Computed values

With r2SCAN+rVV10, we obtain for trigonal Sr(BF4)2 (strontium tetrafluoroborate) in P-3m1 an in-plane (ab) electron effective mass of 0.82 mₑ and a me* along c of 0.59 mₑ. Calculations on trigonal Bi4GeS7 in P-3m1 with r2SCAN+rVV10 yield an in-plane (ab) electron effective mass of 0.18 mₑ and a me* along c of 49 mₑ. Calculations on SrNiUSe3 in Cmcm with r²SCAN yield a me* along c of 2.8 mₑ, an effective electron mass in the a direction of 4.0 mₑ and a conduction-band effective mass along b of 43 mₑ. Calculations on RbAgHfS3 in P21/m with r²SCAN yield a conduction-band effective mass along b of 0.38 mₑ, a me* (9° from [100]) of 1.7 mₑ and an electron effective mass at 9° from c* of 7.9 mₑ. Calculations on FeTi3Sb2(PO4)6 in R3 with r2SCAN+U yield a me* along c of 41 mₑ. Calculations on tetragonal Ca3Cs4H10 in I4/mmm with r²SCAN yield an in-plane (ab) electron effective mass of 0.49 mₑ. With r2SCAN+rVV10, we obtain for monoclinic C16H14BN6Tl in P21 a conduction-band effective mass along b of 1.8 mₑ and a me* along c of 3.1 mₑ. Calculations on trigonal O25P6Sr10 in P3 with r²SCAN yield an in-plane (ab) electron effective mass of 1.1 mₑ and a me* along c of 0.85 mₑ. With r2SCAN+U, we obtain for Na4Co3PaO8 in C2/m a conduction-band effective mass along b of 7.3 mₑ and a me* (6° from [100]) of 32 mₑ. With r²SCAN, we obtain for DyOF in R-3m an in-plane (ab) electron effective mass of 0.89 mₑ. Calculations on YbMnF6 in P-1 with r2SCAN+U yield an effective mass of electrons (5° from the normal to the a–c plane) of 4.7 mₑ. Calculations on orthorhombic FeGeOS in P212121 with r²SCAN yield a me* along c of 6.7 mₑ, an effective electron mass in the a direction of 13 mₑ and a conduction-band effective mass along b of 13 mₑ. With r2SCAN+rVV10, we obtain for monoclinic C15H7NO3 in P21 a me* (2° from [100]) of 1.7 mₑ, a conduction-band effective mass along b of 2.7 mₑ and an electron effective mass at 2° from c* of 9.2 mₑ. With r2SCAN+U, we obtain for orthorhombic CoCu2O7Ra2Y in Pmmm a conduction-band effective mass along b of 0.27 mₑ, an effective electron mass in the a direction of 1.8 mₑ and a me* along c of 8.4 mₑ. With r2SCAN+rVV10, we obtain for tetragonal Ba4Ga4Se12Sn in P-421c an in-plane (ab) electron effective mass of 1.1 mₑ and a me* along c of 0.75 mₑ. With r2SCAN+rVV10, we obtain for tetragonal Br5Cs2NbS in I4mm an in-plane (ab) electron effective mass of 1.2 mₑ and a me* along c of 17 mₑ. With r²SCAN, we obtain for rhombohedral Cs2H9Mg3Rb in R-3m an in-plane (ab) electron effective mass of 0.40 mₑ and a me* along c of 0.42 mₑ. Calculations on triclinic C2H8Cl3CuN (dimethylammonium copper trichloride) in P-1 with r2SCAN+rVV10 yield a me* (2° from [100]) of 2.9 mₑ and an effective mass of electrons (8° from the normal to the a–c plane) of 21 mₑ. With r2SCAN+rVV10, we obtain for monoclinic LaNdRb2S4 in P2/m a me* (13° from [100]) of 0.61 mₑ, a conduction-band effective mass along b of 0.62 mₑ and an electron effective mass at 13° from c* of 0.75 mₑ. With r²SCAN, we obtain for triclinic O9Ta3Y in P1 an electron effective mass along [1−10] of 0.51 mₑ, a me* (18° from [100]) of 0.55 mₑ and an out-of-plane (⊥ ab) electron effective mass m* of 12 mₑ. Calculations on monoclinic LaRb3S6Sm2 in C2/m with r2SCAN+rVV10 yield a conduction-band effective mass along b of 0.55 mₑ, a me* (4° from [100]) of 0.56 mₑ and an electron effective mass at 4° from c* of 0.69 mₑ. Calculations on monoclinic K2O5V2 in C2/m with r2SCAN+U yield a conduction-band effective mass along b of 1.1 mₑ and a me* at 3° from c of 20 mₑ. Calculations on triclinic C13H17NOS in P-1 with r2SCAN+rVV10 yield a me* (9° from [100]) of 1.6 mₑ and an effective mass of electrons (13° from the normal to the a–c plane) of 3.8 mₑ. With r2SCAN+rVV10, we obtain for monoclinic EuI4Sn in C2/m a conduction-band effective mass along b of 0.23 mₑ, a me* (19° from [100]) of 0.71 mₑ and an electron effective mass at 19° from c* of 1.7 mₑ. With r2SCAN+rVV10, we obtain for rhombohedral Br8CuIn2Rb in R-3 an in-plane (ab) electron effective mass of 0.35 mₑ and a me* along c of 0.53 mₑ. With r2SCAN+rVV10, we obtain for KSnS4 in P21/c a conduction-band effective mass along b of 1.6 mₑ, an electron effective mass at 6° from c* of 2.0 mₑ and a me* (6° from [100]) of 2.4 mₑ. Calculations on tetragonal CsLaNb2O7 in P4/mmm with r²SCAN yield an in-plane (ab) electron effective mass of 0.38 mₑ. Calculations on monoclinic O4TiW in P2/m with r2SCAN+U yield a conduction-band effective mass along b of 1.3 mₑ, an electron effective mass at 4° from the normal to the bc plane of 3.5 mₑ and a me* at 4° from c of 45 mₑ. With r2SCAN+rVV10, we obtain for trigonal Ca2Cl9Rb3Sn in P-3m1 an in-plane (ab) electron effective mass of 0.66 mₑ and a me* along c of 4.7 mₑ. Calculations on hexagonal InTe (indium monotelluride) in P63/mmc with r2SCAN+rVV10 yield an in-plane (ab) electron effective mass of 0.30 mₑ and a me* along c of 0.25 mₑ. Experimentally, InTe (tetragonal, I4/mcm) has an electron mass of 0.09 m_e. Calculations on orthorhombic Au2BaS4Si in I222 with r2SCAN+rVV10 yield an effective electron mass in the a direction of 0.27 mₑ, a conduction-band effective mass along b of 0.38 mₑ and a me* along c of 0.41 mₑ. With r²SCAN, we obtain for K4MgF6 in R-3c an in-plane (ab) electron effective mass of 0.60 mₑ and a me* along c of 0.61 mₑ.